Sc2IF5 (Cmmm) by DFT-r2SCAN => computed min. direct gap 2.57 eV
LiMgBeSi2B11 (Cmc2_1) by DFT-r2SCAN => compression modulus 156 GPa
ordered In1.5Al0.5O3 (R-3) by the study of doping limits (r²SCAN, against HSE06's band edges) => p-type dopability limit above the valence band edge 0.94 eV, n-type pinning energy below the CBM -1.38 eV
HoAlTeO6 (P312) by r²SCAN+rVV10 => V/N 11.6 Å^3/atom
CaZnGa4O8 (F-43m) by DFT-r2SCAN => crystal density 5.48 g/cm³, decomposition energy (negative if stable) 58 meV atom⁻¹, cohesive energy per atom 4.83 eV atom⁻¹
ScRhO3 (R32) by DFT-r2SCAN => computed bandgap energy 1.53 eV
CsSbSe2 (P-1), no spin by DFT-r2SCAN => crystal density 4.15 g/cm³, cohesive energy per atom 2.90 eV atom⁻¹ [measured: CsSbSe2 (P21/c): density = 4.92 g/cm³ (direct density measurement)]
MgCoGa2(110) slab (Pnma), no spin by DFT-r2SCAN => surface energy γ 1.35 J/m^2
LiScTi2O6 (R3) by DFT-HSE06 => computed min. direct gap 5.28 eV
chalcopyrite BeSiAs2(110) slab (I-42d), slab: large by the study of adsorption in HSE06+D4 (starting from r²SCAN's structures) => energy of adsorption of CO from the D4-corrected HSE06 hybrid functional -0.92 eV
YHf3N2 (P6_3/mmc) by DFT (LDA) => compression modulus 166 GPa
Ba2N (P-3m1) by r²SCAN+rVV10 => ΔEf -0.64 eV atom⁻¹
NaCr4Ru(CO)20(C2HNF2)3(CN)F2 (P1) by r²SCAN+rVV10 => crystal density 2.14 g/cm³, decomposition energy (negative if stable) 509 meV atom⁻¹, cohesive energy per atom 5.46 eV atom⁻¹
Sc4Mg23(100) slab (F-43m) by DFT-r2SCAN => surface energy γ 0.83 J/m^2
TiCoGe (Pnma), O in an interstitial position by DFT-r2SCAN => single-atom oxygen binding energy in the host 1.66 eV, ΔV_rel(O_i) 7.0 Å³, net spin moment change of the simulation cell after inserting one oxygen atom 0.04 μB
ordered K0.5Na0.5BiSe2 (P2/m) by r²SCAN+rVV10 => ΔEf -0.88 eV atom⁻¹